Computed values

TiSi2 (titanium silicide) in No. 70, aluminum substitutional on titanium (AlTi), rich limits set by the pure elements or spontaneous vacancies, ignoring other compounds
functional: r²SCAN
remark: not checked against measurements
heat of solution of bulk aluminum at the Ti-rich limit: 3.17 eV
heat of solution of bulk aluminum at the Si-rich limit: 1.59 eV

monoclinic HfO2 in No. 14, vacancy–niobium complex (VO–NbHf), on the O site with 3 Hf neighbours at a mean 2.08 Å, net spin 1 μB at charge +2 and 0 μB at charge +1
functional: HSE06
remark: a lower electronic state was found; such values missed their lab check
Franck–Condon relaxation energy in charge state +2 after a vertical transition from charge state +1: 1.02 eV
Huang-Rhys parameter for charge state +2, from the relaxed geometry of charge state +1: 37
effective phonon energy ħΩ in charge state +2, along the +2/+1 configuration coordinate: 22 meV
Franck–Condon relaxation energy in charge state +1 after a vertical transition from charge state +2: 1.01 eV
Huang-Rhys parameter for charge state +1, from the relaxed geometry of charge state +2: 35
effective phonon energy ħΩ in charge state +1, along the +2/+1 configuration coordinate: 23 meV